First-principles data

r²SCAN predicts that dilithium hexafluorozirconate in P3̄1m has a density of 3.69 g cm⁻³, a decomposition energy (negative if stable) of -10 meV per atom and an energy of cohesion of 5.26 eV/atom.